Calculations on Sr2MgIrO6 (Fm-3m) (-3.6% biaxial strain in the (001) plane, other dimensions held) with DFT (PBE) (remark: not the ground state) yield a calculated VBM–CBM gap of 0.0 eV.